compound, symmetry, case, theory, result
Fe2Co3Ga, P-3m1, "+3% (0001) biaxial strain, out-of-plane dimension fixed", DFT (PBEsol), average nearest-neighbor distance 2.417 Å; distance from cobalt to the closest atom in its first coordination shell 2.395 Å; longest Co–X distance (X = first-shell neighbor) 2.868 Å
CdCoF5, Immm, "+2.4% shear, axes [010] and [001]", hybrid DFT (HSE06), average nearest-neighbor distance 1.933 Å; distance from cobalt to the closest atom in its first coordination shell 1.833 Å; longest Co–X distance (X = first-shell neighbor) 1.960 Å
tin monoselenide, P6_3/mmc, cell parameters taken from SnS, DFT (r2SCAN), average nearest-neighbor distance 2.929 Å; average Se-site bond length (6 nearest neighbors) 2.929 Å
mercuric selenide, R3m, cell parameters taken from CdSe, DFT (r2SCAN), average nearest-neighbor distance 2.657 Å; average Hg-site bond length (4 nearest neighbors) 2.658 Å
InGa5AsSb5, P3m1, "uniaxially strained by +2.4% along [0001], zero transverse strain", DFT (r2SCAN), average nearest-neighbor distance 2.640 Å; distance from antimony to the closest atom in its first coordination shell 2.669 Å; longest Sb–X distance (X = first-shell neighbor) 2.887 Å
Sc2Te3, Fddd, +3.6% shear strain between [100] and [001], hybrid DFT (HSE06), average nearest-neighbor distance 2.887 Å; distance from tellurium to the closest atom in its first coordination shell 2.879 Å; longest Te–X distance (X = first-shell neighbor) 3.000 Å
Y4LuP5, I4/m, "+3% (001) biaxial strain, out-of-plane dimension fixed", DFT (r2SCAN), average nearest-neighbor distance 2.826 Å; distance from phosphorus to the closest atom in its first coordination shell 2.826 Å; longest P–X distance (X = first-shell neighbor) 2.938 Å
GaAlAs2, P3m1, cell parameters taken from GaAlP2, hybrid DFT (HSE06), average nearest-neighbor distance 2.367 Å; average As-site bond length (4 nearest neighbors) 2.369 Å
ZrNbC2, P4/mmm, cell parameters taken from TiNbC2, DFT (r2SCAN), average nearest-neighbor distance 2.204 Å; average Zr-site bond length (6 nearest neighbors) 2.207 Å
calcium metavanadate, P4/mmm, cell parameters taken from CaTa2O6, hybrid DFT (HSE06), average nearest-neighbor distance 2.026 Å; average V-site bond length (6 nearest neighbors) 1.965 Å
In2Al4N3As3, P3m1, "+1.5% shear, axes [0001] and [1-100]", DFT (r2SCAN), average nearest-neighbor distance 2.135 Å; distance from indium to the closest atom in its first coordination shell 2.176 Å; longest In–X distance (X = first-shell neighbor) 2.207 Å
Ti2GeN, P63/mmc, +4.5% shear strain between [0001] and [1-100], DFT (r2SCAN), average nearest-neighbor distance 2.216 Å; distance from germanium to the closest atom in its first coordination shell 2.639 Å; longest Ge–X distance (X = first-shell neighbor) 3.029 Å